[DFT (r2SCAN)] Sc3Co2In4 (space group P-6), neutral Co vacancy (9-fold site), 27-atom cell, from the pure elements: formation energy E_f = 1.12 eV
[hybrid DFT (HSE06)] Fr₂LiInCl₆ (space group No. 225), Si replacing In (Si_In), 1 of 4 replaced: computed max. energy gap near EF = 2.783 eV, computed highest occupied to lowest unoccupied eigenvalue gap = 0.833 eV, net spin magnetic moment per cell = 1 μB, highest spin moment of any atom = 0.282 μB
[DFT-PBEsol] YNiGe₂ (space group No. 63), (001) surface plane, 6.2-Å-thick slab: surface energy σ = 1.29 J/m²
[PET-OMat-S (machine-learned potential)] ordered V₂In₀.₅Ga₀.₅C (space group No. 187) (remark: without LO-TO splitting): ω_max(Γ) = 679 cm⁻¹
[optPBE-vdW] ordered Mg₀.₅Zn₁.₅LaAl₂ (space group No. 115), neutral Mg-on-La antisite defect (Mg_La), 30-atom cell, chemical potentials of the pure elements (remark: doubtful: it includes the strain energy of another functional's geometry): formation energy E_f = 2.66 eV
[DFT-PBEsol] AlB2-type HfB₂ (space group No. 191): DOS near EF (about ±0.2 eV) = 0.103 states/eV per atom
[HSEsol] ordered In₀.₅Al₀.₅N (space group No. 33): computed Eg (direct) = 2.770 eV; vs experiment: In0.5Al0.5N (alloy, wurtzite, P63mc): optical gap 2.56 eV (film, sputtered on sapphire, degenerate n-type 10^20-10^21 cm-3, Burstein-Moss shifted)
[DFT (LDA)] ordered YIn₁.₅Al₁.₅N₄ (space group No. 81), neutral Y vacancy (V_Y) (site 2 of 2), 32-atom supercell: computed highest occupied to lowest unoccupied eigenvalue gap = 0.048 eV
[DFT (r2SCAN)] Hf6Sn2Ge (space group P-62m): cell volume per atom = 21.0 Å³/atom
[DFT (r2SCAN)] Ti3TaAl4 (space group C2/m), Ga substituting for Al (site 1 of 2), 1 in 16: substitutional energy = -0.08 eV
[r2SCAN+rVV10] skutterudite BaFe₄Sb₁₂, neutral Sb-on-Fe antisite defect (Sb_Fe), 34-atom supercell: DOS near EF (about ±0.4 eV) = 0.265 states/eV per atom, near-EF spin polarization = -18.20 %, net spin magnetic moment per cell = 1.019 μB, highest spin moment of any atom = 0.490 μB
[PBEsol+U] KLiZnO₂ (space group No. 12), (110) surface plane, 9.4-Å-thick slab: ionization potential = 3.80 eV
[hybrid DFT (HSE06)] Mg₄ZnCdO₆ (space group No. 6): computed energy band gap = 3.75 eV
[DFT (r2SCAN)] ordered GeS₀.₂₅Te₀.₇₅ (space group No. 8), Sb replacing Te (Sb_Te) (site 1 of 4), 1 of 12 replaced: substitutional energy = 0.63 eV
[SCAN+rVV10] Heusler-type Mn₃Si, Rh replacing Si (Rh_Si), 25% Rh-doped (remark: doubtful: the cells may be in different spin or electronic states, so their differences needn't come from the stated change): DOS near EF (about ±0.4 eV) = 0.552 states/eV per atom, near-EF spin polarization = -24.57 %, net spin magnetic moment per cell = 37.82 μB, highest spin moment of any atom = 3.507 μB
[hybrid DFT (HSE06)] ordered BaSe₀.₅Te₀.₅ (space group No. 123), (110) surface plane, 6.8-Å-thick slab: computed Eg (direct) = 2.777 eV
[DFT-PBEsol] RuSn5Pb3 (space group P-62m) (remark: doubtful: the cell and its end members may not have kept one structure): RuSn₈–RuPb₈ mixing energy (P-62m endmembers as reference) = -12.82 meV/atom
[DFT-PBEsol] FePd6Au5 (space group Cmmm), (010) surface, 17.9 Å film: DOS near EF (about ±0.2 eV) = 0.654 states/eV per atom, near-EF spin polarization = -20.06 %, highest spin moment of any atom = 3.411 μB
[DFT-PBEsol] Cu₃AsS₄ (space group No. 31), Sb replacing Cu (Sb_Cu) (site 1 of 2), 1 of 12 replaced: substitutional energy = 1.55 eV
[TASK] corundum-type In₂O₃ (space group No. 167), vanadium replacing In, 1 of 16 replaced: net spin magnetic moment per cell = 2 μB, highest spin moment of any atom = 1.976 μB
[optPBE-vdW] Ta₂Pd₉Ni (space group No. 123), neutral Ni vacancy (V_Ni), 48-atom cell, chemical potentials of the pure elements (remark: doubtful: it includes the strain energy of another functional's geometry): formation energy E_f = 0.41 eV
[DFT (r2SCAN)] TaV2Ru (space group F-43m), (110) surface, 4.3 Å film: work function φ = 4.48 eV
[DFT-PBEsol] Na₅CuO₂Te (space group No. 123), neutral native Cu interstitial (Cuᵢ), 36-atom supercell: net spin magnetic moment per cell = 0.991 μB, highest spin moment of any atom = 0.286 μB
[DFT (r2SCAN)] IrCo₅Ni (space group No. 107), (100) surface plane, 6.3-Å-thick slab: surface energy σ = 2.53 J/m²
[hybrid DFT (HSE06)] Ba₂CaAu (space group No. 160) (remark: doubtful: it includes the strain energy of another functional's geometry): formation energy from the elements = -0.32 eV atom⁻¹
[DFT (LDA)] ordered AlAs₀.₂₅Sb₀.₇₅ (space group No. 121), neutral Sb vacancy (V_Sb) (site 2 of 3), 32-atom cell, chemical potentials of the pure elements (remark: doubtful: it includes the strain energy of another functional's geometry): formation energy E_f = 3.84 eV
[DFT-PBEsol] Fe₄Ir₃Ni (space group No. 12) (remark: not the ground state): cell parameter a = 5.200 Å, unit-cell edge length b = 5.197 Å, c-axis length = 7.631 Å
[DFT (r2SCAN)] Rb₅AuO₂Po (space group No. 123), neutral Po vacancy (V_Po), 36-atom cell, chemical potentials of the pure elements: formation energy E_f = 3.84 eV
[HISS] BaPbO3 (space group Imma): computed max. energy gap near EF = 0.869 eV, computed highest occupied to lowest unoccupied eigenvalue gap = 0.869 eV
[DFT-PBEsol] MnBe₃Se₄ (space group No. 215) (remark: not the ground state): CBM effective mass = 0.94 m_0
[DFT-PBEsol] Ag₃In (space group No. 59), (100) surface plane, 7.1-Å-thick slab: work function φ = 4.56 eV
[DFT (LDA)] Pt4Cu (space group I4/m), (110) surface, 12.9 Å film: DOS near EF (about ±0.2 eV) = 1.446 states/eV per atom